Simulation summary

## β-SrNH, S-for-N substitution (S_N), under the most favorable growth conditions for the defect
r2SCAN with HSE06 band edges results
remark: further charges may be stable
formation energy at the VBM for charge state +1: -0.72 eV

## YAuSnSe3 (yttrium gold tin selenide) [Pnma, no. 62], 197Au Mössbauer spectroscopy
r2SCAN+rVV10 results
quadrupole splitting (QS) at the Au site: -4.45 mm/s
electric field gradient V_zz at Au: -41.9 ×10²¹ V/m²
(V_xx − V_yy)/V_zz at the Au site: 0.05